Simulation summary

CuPt-ordered InAlP2 (11-20) [R3m], slab thickness = 4.0 Å | PBE | ionisation energy: 5.75 eV